Simulation summary

| compound | space group | system | functional | remark | result |
|---|---|---|---|---|---|
| bare (111) face of copper | - | reaction triazole → C2H3N3* (with its ring open; triazole = 1,2,4-triazole), surface cell area 0.88 nm² | optB88-vdW//r²SCAN+rVV10 | r2SCAN+rVV10 missed its lab check on barriers | barrier height measured from the adsorbed state 1.81 eV; ETS − E(separated reactants) 1.01 eV |
| the reaction Al(CH3)(Cp)* → Al(CH3)* + (Cp)* on Al-terminated θ-CuAl2(001) | - | - | harmonic transition-state theory on rev-vdW-DF2 | this method missed its lab check on barriers; a bond is so stretched that an adsorbate may be little more than its pieces | log₁₀ of the forward rate constant kf (s⁻¹) at 200 °C 12.3; log₁₀ of the forward rate constant kf (s⁻¹) at 300 °C 12.3; log₁₀ of the forward rate constant kf (s⁻¹) at 400 °C 12.3 |
| Ti on the Al site at the Σ3 (112)[1-10] symmetric tilt grain boundary of CsCl-type RuAl | - | 2.29 solutes per nm² of boundary | LAK + Landauer transport | the same calculation in r2SCAN missed its lab check on pure metals' clean boundaries; may not be converged | ΔRA relative to the clean boundary 0.013 fΩ m²; resistance–area product (RA) 0.710 fΩ m²; mean probability of electron backscattering at the interface 49.2 %; conductance per area from the Landauer formula 0.6933 ×10¹⁵ S/m² |
| cleavage of hydrogen from surface-bound C2H5, with C2H4 and H both staying adsorbed, on tetragonal WSi2(112) terminated by silicon | - | - | optB88-vdW//rev-vdW-DF2 | the same calculation in rev-vdW-DF2 missed its lab check | activation energy from the adsorbed reactant 1.85 eV |
| dimerized Si(100)-(2×1) surface saturated with one H atom per dimer atom | - | reaction Ru(chd)(CO)3 → Ru(chd)(CO)2* + CO (Ru(chd)(CO)3 = tricarbonyl(1,3-cyclohexadiene)ruthenium), surface cell area 1.18 nm² | r²SCAN+rVV10 | - | dTS(Ru–C) of the bond cleaved in the reaction 2.60 angstrom; lower bound on the magnitude of the imaginary vibrational frequency at the transition state 101 cm⁻¹; ZPE(TS) − ZPE(separated reactants) -0.05 eV |
| gaseous SnCl3(OAc)⁻ | - | doublet, anion of: (acetato)trichlorotin | ωB97X-D3(BJ) | - | energy of zero-point vibrations 1.478 eV |
| a-In–Ga–Zn–O with cation ratio In:Ga:Zn = 1:1:2 | - | O atom (bonded to 1 In, 1 Ga and 2 Zn; to 1 In, 1 Ga and 1 Zn without the defect; 3.96 Å from the defect) at interstitial H (charge -1; as H on metal; nearest metals Ga at 1.6 Å, Zn at 2.1 Å, Ga at 2.6 Å, Zn at 2.7 Å and Ga at 3.1 Å) | DFT-r2SCAN | not checked against measurements; a learned potential made the glass; usually not the lowest form at this charge; without the cell's charged background, about 0.2 eV higher per unit of positive charge; with the core hole its sign may differ | initial-state chemical shift of the O 1s binding energy from its mean in the defect-free film 0.02 eV; initial-state chemical shift of the O 1s XPS binding energy from the same atom's defect-free value -0.11 eV |
| a free-standing (101) film of 8 cation layers cut from polar orthorhombic (Pca21) HfO2 | - | polar axis c, with 1 H2O taken up on each face per 36 Å² cell | PBEsol on r²SCAN+rVV10 geometries | the same calculation in r2SCAN+rVV10 missed its lab check; includes the effect of the field from its faces' net charge; it may have no barrier to the lower form; only metastable | mean H2O uptake energy per molecule, relative to the adsorbate-free film (negative if downhill) -2.319 eV |
| amorphous In-Ga-Zn oxide (In:Ga:Zn = 2:1:1) | - | O atom (bonded to 3 In and 1 Ga; 3.05 Å from the defect) at an O vacancy holding one H (charge +1; as H on metal; the missing O was bonded to 1 In, 1 Ga and 1 Zn; nearest metals Ga at 1.8 Å, In at 2.3 Å, Zn at 2.6 Å, Ga at 3.3 Å and Zn at 3.5 Å) | DFT-r2SCAN | such values missed their lab check; a learned potential made the glass | nuclear quadrupole coupling constant C_Q of ¹⁷O 2.78 MHz; quadrupolar asymmetry 0.68 |
| W(110), with half a layer of O in threefold hollows (2×1) | - | etch step HF(g) → F (on 1 W) + H (on 1 O) (HF splitting its H-F bond, starting over W and O), 1.13 nm² supercell | RPBE//r²SCAN+rVV10 | not checked against measurements | reactant adsorption energy before reaction (negative means binding) 0.06 eV; reaction energy relative to the separated reactants -0.28 eV |
| SiO2 on Si3N4 (model 2) | - | Si atom (bonded to 4 N at 1.62 to 2.03 Å; 0.0 Å from the defect's centre; 6.4 Å into the amorphous Si3N4 from the interface) at a Si dangling bond (backed by three N) (charge +1; 6.4 Å into the amorphous Si3N4 from the interface) in a stack | PBEsol ΔSCF on HSE06 geometries | atoms' shifts narrowly missed their lab check; one small model of the interface; the frozen core made Si's shifts 12% too large in test molecules | XPS binding-energy shift of Si 2p from the same atom's defect-free value 1.60 eV; initial-state Si 2p binding energy shift relative to the same atom in the defect-free structure 1.67 eV; core-hole screening contribution to the Si 2p shift with respect to the same atom in the absence of the defect -0.07 eV |
| single interstitial Na atom in a-Y2Si2O7 | - | net charge +1, mean of the cells | RPA on r²SCAN's orbitals | not checked against measurements; a learned potential made the glass; a lower path may be missing; from 1 of 2 cells | ΔEm relative to r2SCAN for migration 10 Å from the lowest site 0.02 eV |
| molybdenum | #229 | pulled along [111] under a steady isostatic pressure of 4 GPa, otherwise free to deform, stress and strain zeroed after pressurization | DFT-r2SCAN | - | ρv² of the slowest elastic wave at 22.5% elongation 33.9 GPa |
| gaseous Ir(SiCl3)(CO)3 | - | - | ωB97X-D3(BJ) | - | dipole moment 4.03 D |
| InMe3 adsorbed on Ru(0001), with a quarter layer of O in hcp hollows (2×2) | - | coverage 0.99 per nm², reacted: split into InCH3 (on Ru) and 2 × CH3 (on Ru), 2 In-C bonds opened | rev-vdW-DF2 | not checked against measurements; other products may be lower | reactive adsorption energy from the gas (negative if exothermic) -2.71 eV |
| iridium | #225 | substitutional Zn dopant (Zn_Ir) | PBEsol + defect scattering theory | - | Δρ0/c in the dilute limit 3.90 μΩ cm per at.% |
| a-In–Ga–Zn–O with cation ratio In:Ga:Zn = 1:3:2 | - | metal atom (of those within 4 Å) whose 1s level changes most at an O vacancy (charge +2) | DFT-r2SCAN | such values missed their lab check; a learned potential made the glass; some sites include a lasting rearrangement of the glass | mean absolute ⁷¹Ga quadrupolar coupling constant C_Q over 7 sites where that atom is Ga 36.2 MHz; lowest absolute value of e²qQ/h (C_Q) for ⁷¹Ga among 7 such sites occupied by gallium 18.6 MHz; maximum absolute ⁷¹Ga quadrupolar coupling constant C_Q among 7 sites where that atom is Ga 63.5 MHz; 1σ spread in the absolute ⁷¹Ga quadrupole coupling constant C_Q across 7 sites where the atom is Ga 17.1 MHz |
| gaseous ZrH | - | name: zirconium monohydride | binary-encounter-Bethe (BEB) theory on Hartree-Fock orbitals with an ωB97M-V threshold | not checked against measurements; Hartree-Fock's electronic state may differ from DFT's; a ground state's spin is unsure | total cross section for ionization by electron impact at 50 eV 7.33 Å²; total cross section for ionization by electron impact at 70 eV 7.02 Å²; total cross section for ionization by electron impact at 100 eV 6.37 Å²; total cross section for ionization by electron impact at 200 eV 4.65 Å²; total cross section for ionization by electron impact at 500 eV 2.59 Å²; total cross section for ionization by electron impact at 1000 eV 1.54 Å² |
| isolated system of one neutral rubidium atom and one neutral lead atom | - | head-on approach along the lowest potential curve found, at the stated c.m. energy | scalar-relativistic r²SCAN | not checked against measurements; lacks spin-orbit coupling, which matters here | minimum approach distance at an energy of 1 eV 2.443 angstrom; minimum approach distance at an energy of 3 eV 2.241 angstrom; minimum approach distance at an energy of 10 eV 1.909 angstrom; minimum approach distance at an energy of 30 eV 1.591 angstrom; minimum approach distance at an energy of 100 eV 1.256 angstrom |
| Si0.5Ge0.5(001)-(2×1) at the Si in-plane lattice parameter (ε = −2.0%), otherwise clean | - | reaction BH* → B* + H* (decomposition of an adsorbed fragment; the group's H moves to a surface Si atom that is two bonds from its site) bridging the two atoms of one dimer (Si and Si), 2.36 nm² supercell | transition-state theory on HSE06-D3(BJ)//r²SCAN+rVV10 | r2SCAN+rVV10 missed its lab check on barriers; one random arrangement of the alloy | log10 of the rate coefficient for crossing the barrier, in s⁻¹, at 400 °C 0.2; log10 of the rate coefficient for crossing the barrier, in s⁻¹, at 600 °C 3.1; log10 of the rate coefficient for crossing the barrier, in s⁻¹, at 800 °C 4.9; log10 of the rate coefficient for crossing the barrier, in s⁻¹, at 1000 °C 6.2 |
| 1T-SnS2-monolayer-supported Rh5 cluster | - | - | r²SCAN+rVV10 | this method missed its lab check; reactions weren't searched for, so a lower one may exist | energy difference E(surface bonds broken) − E(lowest intact form) -5.02 eV |
| a-SiO2 with a surface OH coverage of 4.1 per nm² | - | reaction [C7H17NO2Si]H* + MoCl5 → [C7H17NO2Si]MoCl4* + HCl at a full inhibitor layer of (3-aminopropyl)triethoxysilane (bound by APTES + H* → SiC7H18NO2* + C2H6O; 1.4 per nm²), 1.45 nm² slab cell, gas phase at 10 Pa | transition-state theory on HSE06-D3(BJ)//r²SCAN+rVV10 | not checked against measurements; an unconfirmed saddle; one patch of a glass that a learned potential made; the separated products may be too high; the slab has a lower form; with estimated vibrations | base-10 logarithm of the per-site net rate in s⁻¹ at 250 °C, assuming no competing reactions 2.7; base-10 logarithm of the per-site net rate in s⁻¹ at 400 °C, assuming no competing reactions 2.1; base-10 logarithm of the per-site net rate in s⁻¹ at 550 °C, assuming no competing reactions 1.8 |
| amorphous Al2O3 with 7.2 OH per nm² | - | reaction O-H* + Mo(MeCp)(CO)2(NO) → O-Mo(CO)2(NO)* + MeCpH (Mo(MeCp)(CO)2(NO) = dicarbonyl(methylcyclopentadienyl)(nitrosyl)molybdenum), 1.11 nm² cell, gas at 10 Pa | transition-state theory on ωB97M-V//r²SCAN+rVV10 | r2SCAN+rVV10 missed its lab check on sticking probabilities; a higher saddle may lie on the way; crowded by its periodic images; one patch of a glass that a learned potential made; the slab has a lower form; with estimated vibrations | base-10 logarithm of the per-site net rate in s⁻¹ at 150 °C, assuming no competing reactions -10.0; base-10 logarithm of the per-site net rate in s⁻¹ at 250 °C, assuming no competing reactions -8.0; base-10 logarithm of the per-site net rate in s⁻¹ at 350 °C, assuming no competing reactions -7.0; base-10 logarithm of the per-site net rate in s⁻¹ at 450 °C, assuming no competing reactions -6.3 |
| reaction chain-C6* → 2 CCC* on Al/Ni-terminated NiAl(110) | - | chain-C6: a chain of bare carbon atoms | RPBE//rev-vdW-DF2 | - | activation energy from the adsorbed reactant 1.72 eV |